Calculated properties

1. reaction TiCpCl3* → TiCl3* + (Cp)* on Al-terminated γ-TiAl(110) precovered with 7.3 Cl per nm², supercell area of 1.37 nm²: RPBE//rev-vdW-DF2 (remark: the surface itself rearranges; may include the slab's own magnetism; the layer rearranges into a lower form than its reference; the program warned about an electronic state; counts from the reactant's rearranged layer; the search may have missed a lower arrangement of the layer; may include a further rebuilding of the surface; the layer is metastable; a lower path may have been missed; only an estimate, as no saddle converged; the reactant is unbound in this method, so this means little) activation barrier from the adsorbed reactant 2.87 eV
2. reaction Al(CH3CH(CH2)CH3)2(acac)* → Al(CH3CH(CH2)CH3)(acac)* + CH3CH(CH2)CH3* on Al/Cu-terminated η2-CuAl(001) (axes b < c < a), acac: acetylacetonate: rev-vdW-DF2 (remark: this method missed its lab check) activation barrier from the adsorbed reactant 0.43 eV, energy of the transition state relative to the gas-phase reactant -2.00 eV
3. reaction Co(acac)2* → Co(CH3C(O)CHC(CH2)O)(acac)* + H* on Co/Si-terminated CoSi(100) precovered with 5.1 CH3 per nm², 1.56 nm² cell, acac: acetylacetonate: RPBE//rev-vdW-DF2 (remark: the reactant is unbound in this method, so this means little) activation barrier from the adsorbed reactant 3.04 eV
4. CCO(ads) → C2(ads) + O(ads) on Rh(211) at a CHC precoverage of 3.7 nm⁻², supercell area of 1.07 nm²: optB88-vdW//rev-vdW-DF2 (remark: the same calculation in rev-vdW-DF2 missed its lab check on clean surfaces' barriers; the barrier may be too high, as the path starts above the reactants' lowest state; the layer rearranges into a higher form than its reference, and a lower one may exist) activation barrier from the adsorbed reactant 2.64 eV, reverse activation barrier from the separately adsorbed products 1.42 eV, energy of the transition state less that on the clean surface, both relative to the gas 1.15 eV
5. the reaction SiCl2F2* → SiClF2* + Cl* on Si/Ti-terminated Ti5Si3(0001): optB88-vdW//rev-vdW-DF2 (remark: the same calculation in rev-vdW-DF2 missed its lab check; the program warned about an electronic state; the barrier may be too low, as DFT didn't follow the whole path; it probably has a faster way to split) activation barrier from the adsorbed reactant 0.25 eV, energy of the transition state relative to the gas-phase reactant -1.94 eV
6. adsorbed AlH(CH3)Cl → adsorbed AlH(CH3) + adsorbed Cl on θ-CuAl2(101) with Al/Cu termination: RPBE//rev-vdW-DF2 activation barrier from the adsorbed reactant 0.11 eV, energy of the transition state relative to the gas-phase reactant -0.68 eV
7. Si3H8(ads) → SiH3SiH2SiH2(ads) + H(ads) on MoSi2(112) (tetragonal, Si termination, Cl precoverage 8.1 nm⁻²), supercell area of 1.24 nm²: r2SCAN+rVV10//rev-vdW-DF2 (remark: the same calculation in rev-vdW-DF2 missed its lab check on clean surfaces' barriers; the surface itself rearranges; the layer has a lower arrangement that the search missed; the layer rearranges into a higher form than its reference, and a lower one may exist; may include a further rebuilding of the surface) activation barrier from the adsorbed reactant 1.59 eV
8. the reaction BH2N(C(CH3)(NCH3))(CH3)* → BHN(C(CH3)(NCH3))(CH3)* + H* on Ru(10-11): rev-vdW-DF2 (remark: this method missed its lab check; a lower, chelated state may have been missed) activation barrier from the adsorbed reactant 0.17 eV
9. the reaction CH3OH* → CH3O* + H* on Mo(110) precovered with 5.3 Cl per nm², 1.12 nm² cell: rev-vdW-DF2 (remark: this method missed its lab check on clean surfaces' barriers; the layer rearranges into a higher form than its reference, and a lower one may exist) activation barrier from the adsorbed reactant 0.48 eV, reverse activation barrier from the separately adsorbed products 1.69 eV, energy of the transition state less that on the clean surface, both relative to the gas 0.41 eV
10. dissociation of adsorbed ScCl3 to adsorbed ScCl2 and Cl on Sc/Si-terminated ScSi(010) (unit cell with c < a < b): RPBE//rev-vdW-DF2 activation barrier from the adsorbed reactant 0.73 eV, energy of the transition state relative to the gas-phase reactant -2.14 eV
11. the reaction cyclo[CCHCHCHCH]* → cyclo[CCCHCHCH]* + H* on Al-terminated D023-ZrAl3(110): r2SCAN+rVV10//rev-vdW-DF2 (remark: the same calculation in rev-vdW-DF2 missed its lab check) activation barrier from the adsorbed reactant 0.94 eV
12. reaction Ni(tmeda)Cl2* → Ni(CH3N(CH2)CH2CH2N(CH3)CH3)Cl2* + H* on Al-terminated Ni2Al3(10-11), tmeda: tetramethylethylenediamine: rev-vdW-DF2 (remark: this method missed its lab check; it probably has a faster way to split) activation barrier from the adsorbed reactant 1.35 eV, energy of the transition state relative to the gas-phase reactant -3.56 eV